Computed values

Mg2CrO4 (magnesium chromium oxide) (No. 139)
functional: PBE
crystal density: 3.700 g/cc
average nearest-neighbor distance: 1.886 Å
unit-cell parameter a: 3.676 Å
unit-cell parameter c: 10.94 Å
average Mg-site bond length (first coordination sphere): 1.931 Å

MnCoNi2 (F-43m)
functional: PBE
crystal density: 8.314 g/cc
average nearest-neighbor distance: 2.466 Å
unit-cell parameter a: 5.696 Å
mean distance d_avg of the 8 nearest atoms from the Mn site: 2.466 Å

ordered CuS0.4Se0.4Te0.2 (No. 160)
functional: PBE
crystal density: 5.445 g/cc
average nearest-neighbor distance: 2.311 Å
unit-cell parameter a: 3.802 Å
unit-cell parameter c: 48.77 Å
mean distance d_avg of the 4 nearest atoms from the Cu site: 2.376 Å

ordered SnS0.25Se0.75 (No. 25)
functional: r²SCAN+rVV10
crystal density: 5.831 g/cc
average nearest-neighbor distance: 2.862 Å
unit-cell parameter a: 4.183 Å
b: 11.89 Å
unit-cell parameter c: 4.257 Å
mean distance d_avg of the 6 nearest atoms from the Sn site: 2.985 Å

rock-salt SnP (Fm-3m)
functional: PBEsol
crystal density: 5.923 g/cc
average nearest-neighbor distance: 2.758 Å
unit-cell parameter a: 5.516 Å
minimum nearest-neighbour distance for Sn: 2.758 Å
lab value: density 5.86 g/cm³ (NaCl type, high-pressure phase quenched to ambient, powder X-ray diffraction), a = 5.536 Å (NaCl type)

intermetallic La5Sn3 (No. 193)
functional: PBE
crystal density: 6.325 g/cc
average nearest-neighbor distance: 3.308 Å
unit-cell parameter a: 9.532 Å
unit-cell parameter c: 7.011 Å
mean distance d_avg of the 11 nearest atoms from the Sn site: 3.578 Å

Ti5C2N3 (R-3m)
functional: r2SCAN
crystal density: 5.188 g/cc
average nearest-neighbor distance: 2.128 Å
unit-cell parameter a: 3.022 Å
unit-cell parameter c: 37.07 Å
mean distance d_avg of the 6 nearest atoms from the Ti site: 2.138 Å

ordered Mg0.25Cd0.75O (No. 8)
functional: PBE
crystal density: 5.607 g/cc
average nearest-neighbor distance: 2.109 Å
unit-cell parameter a: 12.98 Å
b: 3.553 Å
unit-cell parameter c: 6.197 Å
angle between the a and c axes of the conventional cell: 118.2 deg